compound  symmetry  system  method  result
Mn3B  P42/n, No. 86  -  r²SCAN  ρ 7.10 g/cm^3; formation energy with respect to competing phases 69 meV/atom; E_coh per atom 4.13 eV atom⁻¹; total DOS at the Fermi energy 0.58 per eV per atom
LiBeGa3As4  I222  -  HSE  computed min. direct gap 1.76 eV; bandgap calculated with spin–orbit coupling (SOC) 1.54 eV
ZnCd4HgTe2Se4  C2, No. 5  neutral Cd-site vacancy  r2SCAN+rVV10  net magnetic moment of the vacancy supercell relative to the pristine supercell 0.00 μB
Ti2InN  R-3m  -  r²SCAN  cell volume per atom 14.8 Å3/atom